FePt3 (P4/mmm), Mn substituting for Fe, 1 in 8 | DFT-r2SCAN | substitution energy E$_{sub}$: -0.89 eV
Y4Rh3Au (P4/mmm), Lu substituting for Y (13-fold site), 1 in 16 | DFT-r2SCAN | substitution energy E$_{sub}$: -0.11 eV
NbV$_5$(10-10) (P-3m1, no. 164), 3.7 Å thick layer | DFT-PBEsol | DOS near E$_F$ (about ±0.2 eV): 1.708 states/eV per atom
Y$_3$CuAl$_3$Ge$_2$(10-10) (P-62m, no. 189), 18.1 Å thick layer | DFT-r2SCAN (remark: doubtful: it includes the strain energy of another functional's geometry) | γ$_{surf}$: 1.15 J m⁻²